First-principles data

crystal; space group; case; functional; remark; result
alpha-quartz GeO2; -; Hf atom occupying a Ge lattice site next to a F atom occupying an O lattice site, charge +1, atom: O with 1 Ge at 1.74 Å and 1 Hf at 1.89 Å, 1.9 Å from the defect; HSE06 ΔSCF on r2SCAN geometries; such values missed their lab check; O 1s binding energy shift with respect to the pristine bulk -0.02 eV
h-BN; P63/mmc; C on B's site next to a vacancy of N, at the measured lattice, charge -2, atom: N with 2 B at 1.44 to 1.49 Å and 1 C at 1.85 Å, 1.3 Å from the defect; HSE06 ΔSCF on r2SCAN geometries; such values missed their lab check; N 1s binding energy shift with respect to the pristine bulk -2.04 eV